Simulation summary

Bi substituting for Se (site 3 of 4) in In3GaSe4 (R3m) (1 in 16) was studied in rVV10, where its substitution energy equals 1.5 eV.
Within DFT-LDA, the (10-10) surface of YCu3Ga2 (P63/mmc) (10.6 Å film) (remark: doubtful: it includes the strain energy of another functional's geometry) is found to have a surface energy of 2.0 J/m².
Within PET-OMAD-S (machine-learned potential), GaAlSTe2 (Cc) is found to have a formation energy of -0.5 eV per atom.
Within r²SCAN, an Au-on-Ag substitution (Au_Ag) (site 2 of 2) in AgAl5 (P3m1) (1 in 8) is found to have a density of states within about 0.4 eV of the Fermi level of 0.343 states/eV per atom.
BaSrZnAs2 (Cmc21) was studied in r²SCAN, where its lattice constant a equals 4.422 Å, its lattice constant b equals 17.16 Å and its lattice constant c equals 7.612 Å.
Within GGA-PBEsol, a neutral vacancy on the Ga sublattice (V_Ga) (site 2 of 2) in Zn3Ga2Ge3N8 (P-4) (32-atom cell) (remark: doubtful: the moment doesn't fit the electron count, so bands are partly filled on this k-mesh) is found to have a net spin moment of the cell of 1.64 μB and a largest spin moment on one atom of 0.284 μB.
Within rVV10, a neutral Pd-on-Au antisite in PdAuO2 (P63/mmc) (32-atom cell, from the pure elements) is found to have a formation energy of -0.3 eV.
Within HSE, a thin (0001)-oriented layer of Mg2CuAl (about 13 Å thick (on the ordered crystal's own axes), with Zn for the outermost Mg) is found to have a calculated band gap of 0.0 eV.
Li2TaO3 (C2/m) was studied in DFT-LDA, where its formation energy equals -2.8 eV per atom.
Within HSE, a neutral vacancy on the In sublattice (V_In) in Rh2InP (Pmmn) (32-atom cell, from the pure elements) (remark: doubtful: it includes the strain energy of another functional's geometry) is found to have a formation energy of 2.7 eV.
Within r²SCAN, Ta15Sc2Nb13C15 (Cm) (far pair) (remark: doubtful: the reference from which the result counts may be unsound) is found to have an interaction energy of the pair (negative for attraction) of -0.076 eV.
The (100) surface of Si2CSn (Fmm2) (12.8 Å film) was studied in HISS (remark: doubtful: it includes the strain energy of another functional's geometry), where its surface energy equals 1.1 J/m².
Within HSE06+D3, a 2D sheet of magnesium tungsten oxide (C2/c) (2 layers) is found to have an ionization potential of 9.6 eV.
Within r²SCAN, the (100) surface of NaAuO2 (Cmcm) (5.4 Å film) is found to have an ionization potential of 4.6 eV.
Within r²SCAN+rVV10, a neutral vacancy on the Sc sublattice (V_Sc) in LaScNi2Sn2 (C2/m) (24-atom cell) is found to have a density of states within about 0.4 eV of the Fermi level of 0.661 states/eV per atom.
SrAgTaS4 (P2_1/m) was studied in r²SCAN+D3(BJ)-ATM+SOC, where its volume equals 24 Å³ per atom.
Within DFT-LDA, the (110) surface of Ru4Ir4Ni (I4/mmm) (11.3 Å film) (remark: doubtful: it includes the strain energy of another functional's geometry) is found to have a surface energy of 4.1 J/m².
Within r²SCAN+rVV10, a neutral Pt-on-Se antisite defect (Pt_Se) (next to 3 Pt) in SnPt2S2Se4 (C2/m) (27-atom cell, from the pure elements) is found to have a formation energy of 1.7 eV.
A thin (110)-oriented layer of Ti6C5 (about 9 Å thick, with Nb for the outermost Ti) was studied in GGA-PBEsol, where its density of states within about 0.2 eV of the Fermi level equals 0.494 states/eV per atom, its spin polarisation near the Fermi level equals 1.24 % and its largest spin moment on one atom equals 0.012 μB.
Within PET-OMat-S (machine-learned potential), a neutral Zn-on-In antisite (site 1 of 2) in ZnIn2SnO6 (R3) (40-atom cell, from the pure elements) is found to have a formation energy of 1.6 eV.
Be substituting for In in InTe (Fm-3m) (1 in 16) was studied in r²SCAN, where its density of states within about 0.4 eV of the Fermi level equals 0.411 states/eV per atom.
Within HSE, the dicobalt nitride(100) surface (Pnnm) (10.6 Å film) is found to have a calculated band gap of 0.0 eV.
Within vdW-DF2, a neutral H vacancy in Na3TeH (Pm-3m) (40-atom cell, from the pure elements) (remark: doubtful: it includes the strain energy of another functional's geometry) is found to have a formation energy of 1.6 eV.
Within HSE, a neutral vacancy on the vanadium sublattice (v_V) (next to 4 Pd and 10 V) in V7Pd (I4/mmm) (32-atom cell) is found to have a density of states within about 0.4 eV of the Fermi level of 0.766 states/eV per atom.